Simulation summary

* ZnVO₃F in P2₁/m, monoclinic: r2SCAN elastic constant (C46) 0.6 GPa
* Na₅ReO₆ in C2/m, monoclinic: r2SCAN elastic constant (C46) -4.8 GPa
* Pd₂AgSb₂ in C2/m, monoclinic: r2SCAN elastic constant (C11) 148 GPa, elastic constant (C12) 78.8 GPa, elastic constant (C13) 96.3 GPa, elastic constant (C22) 123 GPa, elastic constant (C23) 74.5 GPa, elastic constant (C33) 161 GPa
* Ta₆VPt in Pm3̄, cubic: r2SCAN elastic constant (C11) 412 GPa, elastic constant (C12) 125 GPa, elastic constant (C44) 90.4 GPa
* PbTeF₆ in P2₁/c, monoclinic: r2SCAN elastic constant (C44) 21.3 GPa, elastic constant (C55) 17.0 GPa, elastic constant (C66) 14.3 GPa, elastic constant (C15) 8.9 GPa, elastic constant (C25) 4.7 GPa, elastic constant (C35) 3.3 GPa
* Mg2IrCu in Fm-3m: r2SCAN elastic constant (C11) 118 GPa, elastic constant (C12) 113 GPa, elastic constant (C44) 88.0 GPa
* Y₃RuZn in Fmmm, orthorhombic: r2SCAN elastic constant (C44) 19.9 GPa, elastic constant (C55) 15.7 GPa, elastic constant (C66) 3.1 GPa
* AgSb₃Te₄ in I4/mmm, tetragonal: r²SCAN+rVV10 elastic constant (C11) 128 GPa, elastic constant (C12) 22.8 GPa, elastic constant (C13) 20.2 GPa, elastic constant (C33) 133 GPa, elastic constant (C44) 8.3 GPa, elastic constant (C66) 6.9 GPa
* Cs₂Bi₂MnS₅ in Pnma, orthorhombic: r²SCAN+rVV10 elastic constant (C44) 21.6 GPa, elastic constant (C55) 13.1 GPa, elastic constant (C66) 18.0 GPa
* C₁₄H₆CuN₇ in C222₁, orthorhombic: r²SCAN+rVV10 (remark: elastically unstable) elastic constant (C11) 16.6 GPa, elastic constant (C12) 8.8 GPa, elastic constant (C13) 11.8 GPa, elastic constant (C22) 11.9 GPa, elastic constant (C23) 4.8 GPa, elastic constant (C33) 18.1 GPa
* C₁₆H₁₆O₂S in P1̄, triclinic: r²SCAN+rVV10 elastic constant (C24) -5.8 GPa, elastic constant (C25) 1.9 GPa, elastic constant (C26) 0.6 GPa, elastic constant (C34) -3.4 GPa, elastic constant (C35) 1.0 GPa, elastic constant (C36) 0.8 GPa
* BiInS₃ in P2₁/m, monoclinic: r²SCAN+rVV10 elastic constant (C11) 74.7 GPa, elastic constant (C12) 27.5 GPa, elastic constant (C13) 26.8 GPa, elastic constant (C22) 99.3 GPa, elastic constant (C23) 24.2 GPa, elastic constant (C33) 71.1 GPa